wurtzite GaN doped with 8.33% Y on the cation sites, (0001) film at +3% biaxial strain, one quasi-random Ga44Y4N48 cell, single domain
functional: r2SCAN+rVV10
remark: not checked against measurements
piezoelectric constant e33: 1.53 C/m²
piezoelectric constant e31: -0.24 C/m²
piezoelectric constant e15: -0.14 C/m²
piezoelectric constant e31,f of a clamped film: -0.73 C/m²

lead-doped ZrO2 in the polar Pca2_1 phase, Pb on 9.38% of cation sites with compensating V_O on 4.69% of O sites, stress-free, one quasi-random Zr29Pb3O61 cell, single domain, axis 1 the long one and 3 along the polarization as counted from fluorite
functional: DFT-PBEsol
remark: not checked against measurements
piezoelectric constant e33: -1.84 C/m²
piezoelectric constant e31: -1.64 C/m²
piezoelectric constant e32: -2.69 C/m²
piezoelectric constant e15: -0.27 C/m²
piezoelectric constant e24: 0.66 C/m²

Ca-Ge co-doped wurtzite AlN with 25% Ca and 25% Ge on the cation sites, stress-free, one quasi-random Al24Ca12Ge12N48 cell, single domain
functional: r2SCAN+rVV10
remark: not checked against measurements
piezoelectric constant e33: 1.36 C/m²
piezoelectric constant e31: -0.53 C/m²
piezoelectric constant e15: -0.30 C/m²
piezoelectric constant e31,f of a clamped film: -1.09 C/m²

scandium-doped Hf0.5Zr0.5O2 in the polar Pca2_1 phase, Sc on 12.5% of cation sites with compensating V_O on 3.12% of O sites, stress-free, one quasi-random Hf14Zr14Sc4O62 cell, single domain, axis 1 the long one and 3 along the polarization as counted from fluorite
functional: r2SCAN+rVV10
remark: not checked against measurements; functionals disagree widely
piezoelectric constant e33: -0.05 C/m²

wurtzite AlN doped with 16.7% Gd on the cation sites, (0001) film at -3% biaxial strain, one quasi-random Al40Gd8N48 cell, single domain
functional: DFT (r2SCAN)
remark: not checked against measurements
piezoelectric constant e33: 0.95 C/m²
piezoelectric constant e31: -0.75 C/m²
piezoelectric constant e15: -0.64 C/m²
piezoelectric constant e31,f of a clamped film: -1.08 C/m²

wurtzite GaN with Sc on 33.3% of the cation sites, (0001) film at -2% biaxial strain, one quasi-random Ga32Sc16N48 cell, single domain
functional: r2SCAN+rVV10
remark: not checked against measurements
piezoelectric constant e33: 1.10 C/m²
piezoelectric constant e31: -0.63 C/m²
piezoelectric constant e15: -0.39 C/m²
piezoelectric constant e31,f of a clamped film: -1.14 C/m²

Pca2₁ ZrO2, (101) film at 0% biaxial strain, single domain, axis 1 the long one and 3 along the polarization as counted from fluorite
functional: r2SCAN+rVV10
remark: not checked against measurements
piezoelectric constant e33: -1.66 C/m²
piezoelectric constant e31: -1.67 C/m²
piezoelectric constant e32: -1.91 C/m²
piezoelectric constant e15: -0.26 C/m²
piezoelectric constant e24: 0.73 C/m²

wurtzite AlN doped with 20.8% B on the cation sites, stress-free, one quasi-random Al38B10N48 cell, single domain
functional: DFT (r2SCAN)
remark: not checked against measurements
piezoelectric constant e33: 0.86 C/m²
piezoelectric constant e31: -0.32 C/m²
piezoelectric constant e15: -0.09 C/m²
piezoelectric constant e31,f of a clamped film: -0.58 C/m²

Sr-Ge co-doped wurtzite GaN with 16.7% Sr and 16.7% Ge on the cation sites, stress-free, one quasi-random Ga32Sr8Ge8N48 cell, single domain
functional: DFT (LDA)
remark: not checked against measurements; linear only in small strains; functionals disagree widely
piezoelectric constant e33: 0.37 C/m²

polar orthorhombic (Pca21) ZrO2 with Ge on 6.25% of the cation sites, (001) film at -3% biaxial strain, one quasi-random Zr30Ge2O64 cell, single domain, axis 1 the long one and 3 along the polarization as counted from fluorite
functional: DFT-PBEsol
remark: not checked against measurements
piezoelectric constant e33: -0.83 C/m²
piezoelectric constant e31: -1.02 C/m²
piezoelectric constant e32: -2.41 C/m²
piezoelectric constant e15: -0.05 C/m²
piezoelectric constant e24: 0.99 C/m²

yttrium-doped Hf0.5Zr0.5O2 in the polar Pca2_1 phase, Y on 12.5% of cation sites with compensating V_O on 3.12% of O sites, (001) film at -2% biaxial strain, one quasi-random Hf14Zr14Y4O62 cell, single domain, axis 1 the long one and 3 along the polarization as counted from fluorite
functional: r2SCAN+rVV10
remark: not checked against measurements
piezoelectric constant e33: -0.25 C/m²
piezoelectric constant e31: 0.55 C/m²
piezoelectric constant e32: -1.46 C/m²
piezoelectric constant e15: 0.40 C/m²
piezoelectric constant e24: 0.90 C/m²

polar orthorhombic (Pca21) Hf0.5Zr0.5O2 with Ce on 18.8% of the cation sites, stress-free, one quasi-random Hf13Zr13Ce6O64 cell, single domain, axis 1 the long one and 3 along the polarization as counted from fluorite
functional: DFT (r2SCAN)
remark: not checked against measurements
piezoelectric constant e33: -1.30 C/m²
piezoelectric constant e31: -1.46 C/m²
piezoelectric constant e32: -1.47 C/m²
piezoelectric constant e15: -0.17 C/m²
piezoelectric constant e24: 0.69 C/m²